compound  system  method  remark  switching barrier [meV per 8-atom cell]
single layer of NbOI2-type NbOCl2  with +2% strain applied biaxially, polarization flipped uniformly at constant lattice parameters  LDA  not checked against measurements  33.37